Calculated properties

crystal  space group  theory  remark  result
Mn3Fe2Ni2  Imm2  PBEsol  doubtful  formation energy per atom 0.00 eV atom⁻¹
triclinic C$_{10}$H$_{10}$Au$_{2}$Cl$_{2}$N$_{2}$Se$_{2}$  P$\bar{1}$  r2SCAN+D3(BJ)  -  directional harmonic mean hole mass ⟨1/m$_{h}$*⟩⁻¹ 3.345 m₀